crystal  symmetry  system  method  perpendicular strain ε<sub>⊥</sub> along the (001) normal [%]
tetragonal sodium iron arsenide  No. 129  -2% biaxial strain parallel to (001)  DFT-PBE  1.975
tetragonal CdGeS<sub>2</sub>  No. 140  +1.2% biaxial strain parallel to (001)  rev-vdW-DF2  -0.127
Rb4KNaAu2O2  P4/mmm  -3% biaxial strain in the (001) plane  DFT-PBEsol  1.266
InHF2  P4/mmm  -1.5% biaxial strain in the (001) plane  DFT-PBE  0.360
ThCr2Si2-type BaRu<sub>2</sub>As<sub>2</sub>  -  -2.25% biaxial strain parallel to (001)  DFT-PBE  3.063
tetragonal nickel disilicide  No. 140  +1.6% biaxial strain parallel to (001)  DFT-PBEsol  -0.884
tetragonal praseodymium oxide chloride  No. 129  -3% biaxial strain parallel to (001)  DFT (LDA)  3.568
tetragonal Li<sub>3</sub>Cr<sub>2</sub>Zn<sub>3</sub>  No. 99  +0.5% biaxial strain parallel to (001)  DFT-PBE  -0.728
δ′-Ti2N  I41/amd  -1.6% biaxial strain in the (001) plane  DFT-PBEsol  0.920
orthorhombic ordered Ta<sub>1.5</sub>Nb<sub>0.5</sub>O<sub>5</sub>  No. 38  -2.4% biaxial strain parallel to (001)  DFT-PBEsol  1.699
SnGeC14  P-4m2  -0.5% biaxial strain in the (001) plane  DFT-PBE  0.240
tetragonal Ba<sub>3</sub>HfTi<sub>2</sub>O<sub>9</sub>  No. 99  -1.2% biaxial strain parallel to (001)  DFT-PBE  1.983